Computed values

We ran PBE0 on a neutral sulfur antisite on the molybdenum site in ordered W0.5Mo0.5SSe in P-6m2 (24-atom cell) (remark: doubtful) and found that its total magnetic moment per cell is 0.500 μB and its maximum local spin moment is 0.467 μB. When B1 indium nitride is calculated with GGA-PBE, the B_0 is 161 GPa. In experiments on InN (Fm-3m), the bulk modulus is 170 GPa (rocksalt). We ran LDA on the (001) surface of orthorhombic platinum monogermanide (12.2 Å film) (remark: doubtful: it includes the strain energy of another functional's geometry) and found that its γ_surf is 1.5 J/m^2. When the (110) surface of rock-salt ScP in Fm-3m (3.7 Å film) is calculated with LDA, the ionization potential (IP) is 4.9 eV.